{"formula": "Ca2MgCl6", "sg": "C2/m", "case": "temperature: 300", "xc": "r²SCAN+U+rVV10", "lattice thermal conductivity along the most conductive direction at 300 K (dispersion-corrected r2SCAN+U) [W/mK]": 3.4, "average lattice thermal conductivity of the isotopically pure crystal at 300 K (BTE, r2SCAN+U) [W/mK]": 2.36, "r2SCAN+U BTE 4ph share of heat-carrying phonon scattering at T = 300 K [%]": 17.0, "Λ50 (r2SCAN+U phonon BTE, 300 K) [nm]": 10.7, "κL along a at 300 K (BTE, r2SCAN+U) [W/mK]": 1.92, "lattice thermal conductivity along the b axis at 300 K (BTE, r2SCAN+U) [W/mK]": 2.98}
{"formula": "Na2MgGeO4", "sg": "Pc", "xc": "strained cells' stresses (r²SCAN)", "AMSET input longitudinal modulus [GPa]": 118}
{"formula": "(0001) rhombohedral Ho₂Tm₂Co₃ surface", "sg": "R3̄m", "xc": "r2SCAN", "electron work function [eV]": 2.62}
{"formula": "hexagonal Sr₅Nb₃O₁₃", "sg": "P6₃/m", "xc": "r2SCAN", "volume per atom [Å3/atom]": 16.9}